Task: estimate the SevenNet-0 (machine-learned potential) result for Hf2Zr3O10 (R-3m) (at 2 GPa).
Answer: mean atomic volume 11.1 Å³/atom

Task: estimate the Tersoff (force field) result for Ge$_{5}$Si$_{9}$ (R3m) (under uniaxial strain of +0.75% in the [0001] direction).
Answer: mean atomic volume 21.0 Å³/atom